Simulation summary

We ran HSE06 ΔSCF on r2SCAN+rVV10 geometries on a C atom (in a molecule with no bond to the surface; bonded to 2 H, N and C) of intact adsorbed HNEtMe on a-SiO2 (4.1 OH/nm²) (adsorbed at an areal density of 0.69/nm²) (remark: its lab check passed, but had no case like this; one small patch, and a learned potential made the glass; the surface is metastable, as it has a lower form; at best metastable, as a reacted form is lower) and found that its binding energy Eb of the carbon 1s level with respect to the vacuum level of the surface without adsorbates (calibrated to one measured line) is 291.48 eV. We ran PBEsol ΔSCF on r2SCAN+rVV10 geometries on a C atom (bonded to H and 2 C, and to Si of the surface; one of 2 alike) of intact adsorbed CoCp(CO)2 on pristine NiSi(010) in the Pnma setting with b as the smallest lattice parameter (adsorbed at an areal density of 0.89/nm²) (remark: its lab check passed, but had no case like this; the thin slab distorts; the surface is metastable, as it has a lower form; partly dissociated, with a bond stretched by over 18%) and found that its C 1s BE (vs. EF, one-point calibration to experiment) is 283.98 eV.